First-principles data

We ran HSE06 on a (010)-oriented surface of η-AuSn4 (#68) (11.7 Å thick film) and found that its work function is 4.1 eV.
We ran HSE06 on a (100)-oriented surface of Hf2CrSi2 (#127) (6.4 Å thick film) and found that its density of states within about 0.2 eV of the Fermi level is 0.409 states/eV per atom, its spin polarisation near the Fermi level is -9.84 % and its largest spin moment on one atom is 3.439 μB.
We ran PBEsol on Bi replacing Ta in M'-type gadolinium tantalate (sublattice concentration 1/4) and found that its net spin moment of the cell is 28 μB and its largest spin moment on one atom is 6.871 μB.
When Na5InO4 (Pmmn) is calculated with PBEsol+D3(BJ), the calculated band gap is 1.9 eV.
We ran HISS+SOC on a (100)-oriented surface of InGa3Al2As6 (#5) (12.1 Å thick film) and found that its electron affinity is 4.0 eV.
When Ta6Mo5Co (#71) is calculated with HSE06, the density of states within about 0.4 eV of the Fermi level is 0.473 states/eV per atom.
We ran r2SCAN on Pb substituting for Si in Sr2RhCoSi2 (P-4m2) (25% Pb) and found that its lattice constant a is 4.098 Å, its lattice constant c is 8.940 Å, its mean distance from the doped site to its 4 nearest neighbours is 2.641 Å and its change in volume per atom is 4.265 %.
When a (11-20)-oriented surface of CsClF6 (#148) (15.8 Å thick film) is calculated with PBEsol, the electron affinity is 4.7 eV.
We ran r2SCAN on a neutral Sc monovacancy (site 3 of 3) in YScN2 (#5) (36-atom simulation cell, with respect to the elemental phases) and found that its formation energy is 9.3 eV.
We ran PBEsol on a (11-20)-oriented surface of ordered Cs0.5K0.5CdP (#164) (8.8 Å thick film) and found that its surface energy is 0.5 J/m2.
When In substituting for Nb in fergusonite LaNbO4 (C2/c) (1 in 4) is calculated with PBEsol, the substitution energy is 8.8 eV.
When Sb replacing Te (site 5 of 6) in MgCd4ZnTe6 (#156) (4.17% Sb substitution) is calculated with r2SCAN, the lattice constant a is 4.551 Å, the lattice constant c is 22.64 Å, the mean distance from the doped site to its 4 nearest neighbours is 2.779 Å and the change in volume per atom is -0.145 %.
We ran HSEsol on the (100) surface of Ti2CuH2 (I4/mmm) (7.8 Å film) and found that its work function is 3.7 eV.
We ran r2SCAN on Pb substituting for Ir in Ti3IrO (Cmcm) (1 in 6) and found that its lattice constant a is 3.022 Å, its lattice constant b is 10.93 Å, its lattice constant c is 8.314 Å, its mean distance from the doped site to its 8 nearest neighbours is 2.798 Å and its change in volume per atom is 2.280 %.
We ran r²SCAN+SOC on a neutral As monovacancy (site 2 of 2) in Ga5NAs4 (#44) (30 atoms per supercell) and found that its density of states within about 0.4 eV of the Fermi level is 0.109 states/eV per atom.
When a neutral H interstitial defect in Sc4Pt2AuAg (#166) (32-atom simulation cell, with respect to the elemental phases) is calculated with r²SCAN+SOC (remark: doubtful: it includes the strain energy of another functional's geometry), the formation energy is 0.0 eV.
We ran MS-B86bl on P replacing Se (site 2 of 4) in Cd5ZnSe4Te2 (#156) (sublattice concentration 1/16) and found that its calculated widest gap near the Fermi level is 0.692 eV and its calculated gap between filled and empty levels is 0.000 eV.
We ran HSE12s on a (100)-oriented surface of ZrNbN (#129) (9.9 Å thick film) and found that its density of states within about 0.2 eV of the Fermi level is 0.431 states/eV per atom.
When a (101)-oriented surface of CaPd4In2 (#140) (11.6 Å thick film) is calculated with HSE06 (remark: doubtful: it includes the strain energy of another functional's geometry), the surface energy is 1.1 J/m2.
When a neutral Pt vacancy (site 2 of 2) in Ti2Pt2S3Se5 (Pm) (24-atom cell) is calculated with r²SCAN+D3(BJ)-ATM+SOC, the density of states within about 0.4 eV of the Fermi level is 0.313 states/eV per atom.
When a (100)-oriented surface of Ra2AuO3 (#71) (7.7 Å thick film) is calculated with r2SCAN, the work function is 2.0 eV.
We ran PET-OMat-S (machine-learned potential) on ScHfCo2 (#123) and found that its elastic constant C44 is 58.11 GPa, its Poisson's ratio (Hill average) is 0.293, its longitudinal speed of sound in a polycrystal is 4.746 km/s, its transverse speed of sound in a polycrystal is 2.568 km/s and its elastic Debye temperature is 341.5 K.
When a (11-20)-oriented surface of Ba2Pt6GaAs (#166) (13.4 Å thick film) is calculated with BEEF-vdW, the work function is 4.5 eV.
When a (010)-oriented surface of ordered MoP1.5As0.5 (#8) (7.9 Å thick film) is calculated with BEEF-vdW, the density of states within about 0.2 eV of the Fermi level is 0.762 states/eV per atom.
When Cr replacing Ti (site 1 of 2) in hexagonal barium titanate (sublattice concentration 1/6) is calculated with r2SCAN, the lattice constant a is 5.711 Å, the lattice constant c is 13.91 Å, the mean distance from the doped site to its 6 nearest neighbours is 1.956 Å and the change in volume per atom is -1.121 %.
When Cs substituting for Rb (next to 1 S and 5 Se) in Rb2Sb2SSe3 (P1) (1 in 8) is calculated with r2SCAN, the substitution energy is 0.0 eV.
We ran PBEsol+SOC on the (0001) surface of HoH3O3 (P63/m) (3.5 Å film) and found that its largest spin moment on one atom is 3.744 μB and its largest orbital moment on one atom, in size is 4.086 μB.
We ran PBEsol on a neutral Bi monovacancy (site 2 of 2) in FeCuBi2O6 (#146) (40-atom simulation cell, with respect to the elemental phases) (remark: not the ground state; doubtful) and found that its formation energy is 3.6 eV.
We ran r2SCAN on Mg2La8Ag4ZnCu (#10) and found that its density is 6.387 g/cm³, its mean distance to the nearest neighbour is 3.151 Å, its lattice constant a is 9.334 Å, its lattice constant b is 5.429 Å, its lattice constant c is 9.377 Å and its β of the conventional cell is 109.7 °.
When a neutral C monovacancy in TiZrCN (#160) (28 atoms per supercell) is calculated with TASK, the density of states within about 0.4 eV of the Fermi level is 0.289 states/eV per atom.
When Fe replacing Mg in MgAl2O4 (magnesium aluminate) (#63) (sublattice concentration 1/6) is calculated with TASK, the net spin moment of the cell is 3.959 μB and the largest spin moment on one atom is 3.691 μB.
When the (100) surface of Pu2Ni2Sn (P4/mbm) (10.6 Å film) is calculated with HSE06 (remark: not the ground state), the magnetic moment is 2.1 μB/atom.